First-principles data

single cobalt adatom on Ru(0001) whose surface layer is a quarter Ag | transition-state theory on PBEsol (remark: not checked against measurements; the added element's arrangement is assumed) | jump rate per path along the easiest diffusion direction at 25 °C: 1.2e-08 s⁻¹ | jump rate per path along the easiest diffusion direction at 100 °C: 0.00016 s⁻¹ | jump rate per path along the easiest diffusion direction at 250 °C: 8.5 s⁻¹ | jump rate per path along the easiest diffusion direction at 400 °C: 3500 s⁻¹